First-principles data

Compound  Space group  Case  measured  Method  Remark  Heat of formation [eV atom⁻¹]
tetragonal CoRu2Sb  P4/mmm  -  -  hybrid DFT (HSE06)  not the ground state; doubtful: it includes the strain energy of another functional's geometry  -0.14
orthorhombic Y4PdPtAl2  Pmm2  superlattice period 2 + 2  -  DFT-PBEsol  -  -0.72
Hf3Nb3Si2  R-3  2 + 2 superlattice  -  DFT (r2SCAN)  -  -0.33
orthorhombic MnFeIr4Co2  Pmmm  superlattice period 1 + 1  -  mBEEF  doubtful: it includes the strain energy of another functional's geometry  -0.06
trigonal ordered Cs0.5Rb0.5ZnP  P-3m1  -  -  SCAN+rVV10  doubtful: it includes the strain energy of another functional's geometry  -0.52
tetragonal TaMo4  I4/m  -  -  DFT (r2SCAN)  -  -0.11
monoclinic LaAlTe2  Pm  -  -  r2SCAN+D3(BJ)  doubtful: it includes the strain energy of another functional's geometry  -1.23
tetragonal Pd2Al  I4/mcm  -  -  DFT (r2SCAN)  -  -0.70
monoclinic ordered Zn0.5Cd0.5SbP  Pm  superlattice period 2 + 2  -  MS0  doubtful: it includes the strain energy of another functional's geometry  0.25
tetragonal ordered Sr0.5Ca0.5RhO  P-4m2  superlattice period 1 + 1  -  optB88-vdW  doubtful: it includes the strain energy of another functional's geometry  -1.53
tetragonal NiAgIn4  P4/mbm  superlattice period 2 + 2  -  AM05  -  -0.03
cubic NbCo2  Fd-3m  -  formation enthalpy -13.7 kcal/mol (298 K)  RPA@PBEsol  doubtful: it includes the strain energy of another functional's geometry  -0.09
monoclinic IrSnS  P21/c  -  -  hybrid DFT (HSE06)  -  -0.56
ZrNbC  P-3m1  4 + 4 superlattice  -  DFT (r2SCAN)  -  -0.65
tetragonal SnWO4  I41md  -  SnWO4 (phase not stated): formation enthalpy -1163 kJ/mol (298 K)  DFT-PBEsol  -  -1.77
orthorhombic HfZr2Rh3  Immm  -  -  DFT (r2SCAN)  -  -0.94
V6PdPt  P-4m2  2 + 2 superlattice  -  GAM  -  -0.14
tetragonal MnFe2Ge  P4/mmm  -  -  PET-OMat-S (machine-learned potential)  -  -0.12
tetragonal ordered Fe2CoSi0.5Ge0.5  P-4m2  superlattice period 1 + 1  -  OFR2  doubtful: it includes the strain energy of another functional's geometry  -0.27
orthorhombic YZrCoNiAl  Pmm2  superlattice period 1 + 1  -  r2SCAN+rVV10  doubtful: it includes the strain energy of another functional's geometry  -0.40
monoclinic Li3AgH4Se2S2  P2  superlattice period 2 + 2  -  optB88-vdW  doubtful: it includes the strain energy of another functional's geometry  -0.66
monoclinic ordered ScFeSi0.75Ge0.25  Pm  -  -  DFT-PBEsol  -  -0.73
tetragonal TiNi2Ge2  I4/mmm  -  -  RPA@r2SCAN  -  -0.34
monoclinic BaAu2AlGa  P21/m  superlattice period 2 + 2  -  DFT-PBEsol  -  -0.61